| crystal | case | functional | shortest bond length W-W [Å] | longest bond length W-W [Å] | bond length W-O (to the adsorbate) [Å] |
|---|---|---|---|---|---|
| pristine W(110) | surface W atom (bonded to 10 W, and to O of the adsorbate; 0.1 Å above the adsorbate-free surface's top heavy atom; one of 2 alike) beside intact adsorbed butanal, coverage 0.88 per nm² | r2SCAN+rVV10 | 2.71 | 3.20 | 2.26 |